DFT results

Formula & Space group & Functional & Lowest optical phonon at the zone centre (negative if imaginary) [cm⁻¹] \\
\hline
CoTi$_{4}$Se$_{8}$ & C2/m, #12 & DFT (PBEsol) & 106.9 \\